Calculated properties

Q: What does BEEF-vdW give for the (100) face of tetragonal U2Ni2Sn in P4/mbm (6.7 Å film) (remark: doubtful: it includes the strain energy of another functional's geometry)?
A: The surface energy is 1.67 J/m².

Task: estimate the r²SCAN result for VW in Fd-3m.
Answer: density of states within about 0.4 eV of the Fermi level 0.949 states/eV per atom

Task: estimate the HSE result for orthorhombic RuWO5 in Pmma.
Answer: density of states within about 0.4 eV of the Fermi level 0.127 states/eV per atom

Q: What does LDA give for a nanosheet of trigonal Ge2Bi2Se5 in P-3m1 (2 layers)?
A: The electron affinity is 5.13 eV.

Q: What does HSE give for the (11-20) face of hexagonal BaPtTe in P63/mmc (6.9 Å film)?
A: The ionization energy is 3.87 eV.

Task: estimate the PET-OMat-S (machine-learned potential) result for Hg substituting for Zn (next to 1 Rh, 9 Ti and 4 Zn) in tetragonal Ti3RhZn2 in P4mm (1 in 8).
Answer: substitution energy 0.41 eV

Q: What does GGA-PBEsol give for tetragonal CuTiGe in I4/mmm?
A: The bulk modulus is 150 GPa.

Task: estimate the r2SCAN+SOC result for the (11-20) surface of CaYPt4Sn2 in P-6m2 (4.5 Å film).
Answer: work function 3.75 eV